Calculations on K3CrH6 in Fm-3m, no. 225 with HLE16 yield a magnetic moment of 0.3 Bohr magnetons per atom. With BEEF-vdW, we obtain for Mn3SnC in Cmcm, no. 63 (remark: doubtful: it includes the strain energy of another functional's geometry) an E_f of 0.0 eV atom⁻¹. Calculations on ScMn2Ga4 in I4/mmm, no. 139 with MACE-MPA-0 (machine-learned potential) yield an E_f of -0.3 eV atom⁻¹. Calculations on Ag3CuF8 in R-3m, no. 166 with r2SCAN yield a lattice constant a of 7.428 angstrom and a length of lattice vector c of 9.523 angstrom. With r2SCAN, we obtain for the (010) surface of indium sulfide (In2S3) in Fddd, no. 70 (t_film = 5.4 Å) a VBM depth below vacuum of 6.6 eV. With PBEsol, we obtain for the (100) surface of TaMnPt2 in I4/mmm (3.9 Å film) a surface energy γ of 2.6 J/m². With HSE06+D3, we obtain for a two-dimensional (2D) nanosheet of SnZrBr6 in C2/m, no. 12 (2-layer stack) a VBM depth below vacuum of 6.8 eV. With MACE-MPA-0 (machine-learned potential), we obtain for the (100) surface of gadolinium nickelate (GdNiO3) in Pnma, no. 62 (t_film = 8.2 Å) a surface energy γ of 1.4 J/m². Calculations on HfAs in Cmcm, no. 63 with BEEF-vdW yield a N(E) within ~0.4 eV of EF of 0.453 states/eV per atom. With HSE06, we obtain for the Mg8SiSn3(111) surface in Pm-3m, no. 221 (t_film = 11.5 Å) a surface energy γ of 0.5 J/m². Calculations on TaNb2Mo4W4 in C2/m, no. 12 with MACE-MPA-0 (machine-learned potential) yield an E_f of -0.1 eV atom⁻¹. Calculations on Na3Sr2CaSb2Bi in Amm2, no. 38 with PET-OMat-S (machine-learned potential) (remark: without LO-TO splitting) yield an ω_max(Γ) of 195 cm^-1.